First-principles data

We ran DFT-r2SCAN on Sm2SiO4Te [#57] and found that its density is 6.98 g/cc and its energy relative to competing phases is -21 meV per atom. In the lab, Sm2SiO4Te (orthorhombic) shows a density of 7.096 g/cm³ (single crystal, 115 K, calculated from X-ray cell).

We ran DFT-r2SCAN on TlSc2CaC [#123] and found that its density is 5.53 g/cc, its atomization energy per atom is 4.43 eV per atom and its Fermi-level density of states is 0.793 per eV per atom.